Computed values

crystal, symmetry, case, theory, remark, result
Ti2NbSn, "P4/mmm, tetragonal", "tantalum substitutional on titanium, 1/16 substitution", DFT (PBEsol), -, substitution energy 0.44 eV
ZrCoGe, "Pnma, orthorhombic", "(010) face, film 7.8 angstroms in thickness", r2SCAN+rVV10, -, surface energy 2.54 J/m²
BaAgF6, "C2/m, monoclinic", "(010) face, film 3.8 angstroms in thickness", r2SCAN meta-GGA, -, work function 7.75 eV
Hf12TeS3, "P1, triclinic", -, r2SCAN meta-GGA, -, mean distance from S to its 9 nearest neighbours 2.770 Å
Sr2HfPbO6, "P21/c, monoclinic", "(010) face, film 5.9 angstroms in thickness", TASK, -, ionization energy 5.10 eV
Hf4Se, -, "(100) film, approx. thickness 8 Å, Zr instead of the outermost Hf", DFT-LDA, -, work function 3.14 eV
Mg2CuGa8, "Cmmm, orthorhombic", "zinc substitutional on gallium (site 2 of 3), 1/24 substitution", HSE06 hybrid DFT, -, density of states within about 0.4 eV of the Fermi level 0.308 states/eV per atom
MgPd5Ag4, "P4/mmm, tetragonal", -, DFT (PBEsol), -, density of states within about 0.2 eV of the Fermi level 0.289 states/eV per atom
LaCu2SnSb, "P4/nmm, tetragonal", "(110) face, film 6.6 angstroms in thickness", HSE06 hybrid DFT, doubtful: it includes the strain energy of another functional's geometry, surface energy 0.91 J/m²
A15 V3Al, -, -, OFR2, -, density of states within about 0.4 eV of the Fermi level 1.376 states/eV per atom; spin polarisation near the Fermi level -5.68 %; largest spin moment on one atom 0.330 μB
Ga8As3PSb4, "R-3m, rhombohedral", -, r2SCAN meta-GGA, -, volume 21.0 Å³ per atom
Rh5CuAl6, "Immm, orthorhombic", "(001) face, film 12.8 angstroms in thickness", vdW-DF3-opt1, -, density of states within about 0.2 eV of the Fermi level 0.382 states/eV per atom
wadsleyite (Mg2SiO4), "Imma, orthorhombic", "bismuth substitutional on silicon, 1/4 substitution", r2SCAN meta-GGA, -, substitution energy 7.53 eV
Pd3In2As, "Cmc21, orthorhombic", "(100) face, film 17.4 angstroms in thickness", DFT (PBEsol), "doubtful: the cells may differ in a second way, such as a distortion that only some of them made, so their differences needn't come from the stated change", surface energy 1.01 J/m²
CrAl5, C2/c, "Pb substituting for Al (next to 9 Al and 3 Cr), 1 in 30", DFT (PBEsol), -, substitution energy 2.33 eV
Ge5S2Se2Te, "R3m, rhombohedral", -, PET-OMat-S (machine-learned potential), -, lowest optical phonon at the zone centre (negative if imaginary) 36.48 cm⁻¹